DFT results

crystal; case; functional; remark; molecular adsorption energy (negative if bound) [eV]
HfO2(-111) (monoclinic, hydroxylated, terminal OH 2.3/nm², bridging OH 2.3/nm²); tetrakis(ethylmethylamido)hafnium adsorbed, in-plane cell area 1.31 nm²; HSE06-D3(BJ)//r2SCAN+rVV10; not checked against measurements; -2.63
bare TiN(100); "bis(ethylcyclopentadienyl)ruthenium adsorbed on a full inhibitor layer of benzaldehyde (bound by benzaldehyde → benzaldehyde*; 2.2 per nm²), 1.78 nm² cell"; optB88-vdW//r2SCAN+rVV10; not checked against measurements; -1.06
amorphous SiO2 with 4.1 OH/nm²; "trihydrido(trimethylamine)aluminium adsorbed on a full inhibitor layer of (dimethylamino)trimethylsilane (bound by SiMe3(NMe2) + H* → SiC3H9* + C2H7N; 2.8 per nm²), in-plane cell area 1.45 nm²"; rev-vdW-DF2//r2SCAN+rVV10; "not checked against measurements; one patch of a glass that a learned potential made; the slab has a lower form"; -0.39
W (110), bare; "trichloro(cyclopentadienyl)hafnium adsorbed on a full inhibitor layer of aniline (bound by aniline → C6H6N* + ½ H2; 2.7 per nm²), in-plane cell area 1.48 nm²"; optB88-vdW//r2SCAN+rVV10; not checked against measurements; -0.86